BaRhAl11 [C2/m]; r2SCAN; mean Bader basin volume (Ba) 24.2 Å³; mean Bader basin volume (Rh) 30.4 Å³; mean Bader basin volume (Al) 16.2 Å³
C14H12O4 [P-1]; r²SCAN+rVV10; energy above hull 194 meV/atom; cohesive energy 5.19 eV/atom; density 1.50 g/cm³
Sr2AgIrO6 [P-1]; r2SCAN; elastic constant (C24) 10.8 GPa; elastic constant (C25) 0.1 GPa; elastic constant (C26) -31.8 GPa; elastic constant (C34) 17.4 GPa; elastic constant (C35) 18.0 GPa; elastic constant (C36) -5.1 GPa
Cu7Ag [Cmmm]; r2SCAN; formation energy 0.06 eV/atom
Ba3In2Ge2 [Immm]; r2SCAN; mean Bader basin volume (Ba) 32.0 Å³; mean Bader basin volume (In) 32.6 Å³; mean Bader basin volume (Ge) 40.7 Å³
Ca2LaNi3Pt6 [R-3m]; r2SCAN; formation energy -0.79 eV/atom
SrYInBr6 [P-31c]; r²SCAN+rVV10; electrons per atom (filled shells, Y 4d) 1.7; electrons per atom (filled shells, In 5s) 2.0; band centre from the valence band top (filled shells, In 5s) -2.26 eV; electrons per atom (filled shells, In 5p) 0.8; electrons per atom (filled shells, Br 4p) 5.5; band centre from the valence band top (filled shells, Br 4p) -2.47 eV
KLiPaS3 [Cmcm]; r2SCAN; largest spin moment within a sphere 0.94 μB; best other order less best altermagnet -1.3 meV per magnetic atom
Cs2Li2CeO4 [C2/m]; r²SCAN shifted to the HSE06 gap; onset of direct absorption at 1 per μm 4.32 eV; calculated onset above band gap 0.23 eV; onset of direct absorption at 10 per μm 4.56 eV; direct absorption at 589 nm 0.00 per μm; efficiency of an ideal solar cell 0.5 μm thick by direct absorption 0.0 %
PtVS2 [P63/mmc]; r2SCAN; resistivity times mean free path along worst axis 79.5 ×10⁻¹⁶ Ω m²
Tb4GaSbS9 [Aea2]; r2SCAN; mean Bader charge (Tb) 1.97 e; mean Bader charge (Ga) 1.34 e; mean Bader charge (Sb) 1.23 e; mean Bader charge (S) -1.16 e
LaZn2GaGe [P4/nmm]; r2SCAN; plasma frequency 3.30 eV; rms Fermi velocity 7.19 ×10⁵ m/s; resistivity times mean free path 36.3 ×10⁻¹⁶ Ω m²; lowest plasma frequency 1.90 eV; highest plasma frequency 3.81 eV; resistivity times mean free path along best axis 29.3 ×10⁻¹⁶ Ω m²
CaHfSi2O7 [C2]; r2SCAN; electron mass (at 16° from a) 0.60 m_e; electron mass (along b) 0.74 m_e; electron mass (at 16° from the normal to the ab plane) 0.78 m_e
DyCu3Ga2 [P6/mmm]; r2SCAN; plasma frequency 5.23 eV; rms Fermi velocity 6.38 ×10⁵ m/s; resistivity times mean free path 12.1 ×10⁻¹⁶ Ω m²; lowest plasma frequency 5.01 eV; highest plasma frequency 5.66 eV; resistivity times mean free path along best axis 11.3 ×10⁻¹⁶ Ω m²
La2NiGa4Sn2 [I4/mmm]; r2SCAN; interband ε2 (0.5 eV) 82; interband ε2 (0.75 eV) 56; interband ε2 (1 eV) 51; interband ε2 (1.25 eV) 40; interband ε2 (1.5 eV) 33; interband ε2 (2 eV) 23
TiPdZn2 [F-43m]; r2SCAN; interband ε2 (0.5 eV) 0.41; interband ε2 (0.75 eV) 28; interband ε2 (1 eV) 56; interband ε2 (1.25 eV) 44; interband ε2 (1.5 eV) 27; interband ε2 (2 eV) 15
TmCrCl6 [C2]; r²SCAN+U+rVV10; hole mass (at 5° from [101]) 1.9 m_e; hole mass (at 3° from [10−1]) 4.8 m_e; hole mass (along b) 14 m_e
Ti4InSiC2 [P-6m2]; r2SCAN; nearest neighbours (Ti–C) 2.10 Å; nearest neighbours (Ti–Si) 2.69 Å; nearest neighbours (Ti–In) 3.02 Å
Y2Pd3AuAl4 [P-4m2]; r2SCAN; electrons per atom (filled shells, Y 4d) 1.9; band centre from the Fermi level (filled shells, Y 4d) -2.19 eV; electrons per atom (filled shells, Pd 4d) 9.3; band centre from the Fermi level (filled shells, Pd 4d) -3.73 eV; electrons per atom (filled shells, Au 5d) 9.6; band centre from the Fermi level (filled shells, Au 5d) -5.56 eV
SrIrPdGe2 [P4/nmm]; r2SCAN; unscreened plasma energy of free electrons 4.27 eV; least unscreened plasma energy over polarisations 2.98 eV; lowest plasmon 14.84 eV; plasmonic quality −ε1/ε2 at 633 nm 1.0; sunlight absorbed by an opaque piece 35 %; daylight through a 10 nm film 41 %
V5Mo2Al2 [P-1]; r2SCAN; formation energy -0.15 eV/atom
C2H9N4O4PS [P-1]; r²SCAN+rVV10; field gradient Vzz (P) -3.10 ×10²¹ V/m²; field gradient's asymmetry (P) 0.74; field gradient Vzz (S) 21.4 ×10²¹ V/m²; field gradient's asymmetry (S) 0.59; quadrupole coupling size (S) 35.8 MHz; highest NQR line (S) 18.9 MHz
Bi6TeO12 [R-3]; r2SCAN; distance to the next valence band 0.00 eV
CaY5Al4 [P4/mmm]; r2SCAN; permittivity at 633 nm (ε1) -3.9; permittivity at 633 nm (ε2) 23
Sc4Hf3TiN8 [R-3m]; r2SCAN; daylight through a 10 nm film 87 %; width of hyperbolic range 0.00 eV; mean interband ε2 from 800 to 2500 nm 5.5
CoRu4Ir4 [I4/mmm]; r2SCAN; reflectance (450 nm) 73 %; reflectance (550 nm) 76 %; reflectance (633 nm) 76 %; reflectance (650 nm) 77 %
CrGe [P213]; r2SCAN; field gradient Vzz (Cr) 0.87 ×10²¹ V/m²; field gradient's asymmetry (Cr) 0.27; quadrupole coupling size (Cr) 3.15 MHz; highest NQR line (Cr) 1.60 MHz; field gradient Vzz (Ge) -8.94 ×10²¹ V/m²; field gradient's asymmetry (Ge) 0.44
BaHfZnAs3 [P21/m]; r²SCAN+rVV10; reflectance (450 nm) 32 %; reflectance (550 nm) 36 %; reflectance (633 nm) 39 %; reflectance (650 nm) 39 %
Ca5LaZn6 [Cmmm]; r2SCAN; mean Bader basin volume (Ca) 15.5 Å³; mean Bader basin volume (La) 25.9 Å³; mean Bader basin volume (Zn) 32.4 Å³
CuAl2Cr3Se8 [R3m]; r2SCAN; field gradient Vzz (Cu) -0.074 ×10²¹ V/m²; field gradient's asymmetry (Cu) 0.00; quadrupole coupling size (Cu) 0.396 MHz; highest NQR line (Cu) 0.198 MHz; field gradient Vzz (Cr) -0.63 ×10²¹ V/m²; field gradient's asymmetry (Cr) 0.98
BiMnO4 [Cmmm]; HSE06; calculated band gap 0.00 eV
BaCuAs2O7 [P21/c]; r²SCAN shifted to the HSE06 gap; onset of direct absorption at 1 per μm 4.40 eV; calculated onset above band gap 0.05 eV; onset of direct absorption at 10 per μm 4.44 eV; direct absorption at 589 nm 0.00 per μm; efficiency of an ideal solar cell 0.5 μm thick by direct absorption 0.0 %